According to r2SCAN, P substituting for C at the Si-core vacancy-type Frank partial dislocation in SiC (P6₃mc, hexagonal) (4H polytype, Burgers vector 1/4[0001], line along ⟨11-20⟩, fault plane (0001), lowest core structure found, one defect per 12.3 Å of line) has a nearest-neighbor distance of P in bulk, q = +1 of 2.15 Å and a Löwdin atomic charge on P in the bulk (q = +1) of -0.11 e.